Calculated properties

Compound	Space group	Functional	Result
BiTiO3Br	C2/m	HSE06	magnetic moment 0.00 μB per atom
AgAl3As2Te2	P-4m2	HSE06+D3	volume 25.5 Å³ per atom
PbCu3S4	I-42m, no. 121	r2SCAN	density 5.49 g/cm³; energy above competing phases 48 meV/atom; cohesive energy 3.63 eV/atom; states at Fermi level 0.48 per eV per atom
BaNb2V2O11	R-3m, no. 166	GLLB-SC	computed excess of the least direct gap over the band gap in GLLB-SC 0.00 eV
Ca2ZnN2	I4/mmm, no. 139	r2SCAN	density 3.61 g/cm³; energy above competing phases -120 meV/atom; cohesive energy 3.91 eV/atom
Hf2CN	R-3m, no. 166	r2SCAN	magnetic moment 0.00 μB per atom
NaCl-type protactinium nitride	-	r2SCAN	computed band gap 0.00 eV
K2MgF4	I4/mmm	r2SCAN+U, scaled to measurement	energy of Mn²⁺'s emission from r2SCAN+U 1.98 eV
SrIr2O6	P-31m, no. 162	r2SCAN	density 7.46 g/cm³; energy above competing phases 13 meV/atom; cohesive energy 5.08 eV/atom
Ca2Al3Si	R-3m, no. 166	r2SCAN	formation energy -0.38 eV per atom
V6O11	P-1, no. 2	r2SCAN+U+rVV10	largest atomic moment 1.38 μB; magnetisation 0.55 T; lead of parallel spins over the best other order 5 meV per magnetic atom
TaNi9Sb2	P4/mmm, no. 123	r2SCAN	root-mean-square Fermi velocity 2.55 10⁵ m/s; plasma frequency along a 2.69 eV; plasma frequency along b 2.69 eV; plasma frequency along c 1.34 eV